| Formula | Symmetry | Functional | Field gradient Vzz (Ti) [×10²¹ V/m²] | Field gradient's asymmetry (Ti) | Quadrupole coupling size (Ti) [MHz] | Highest NQR line (Ti) [MHz] |
|---|---|---|---|---|---|---|
| Zr-Ti compound Zr3Ti | Imm2 | r²SCAN | 2.02 | 0.61 | 12.0 | 2.48 |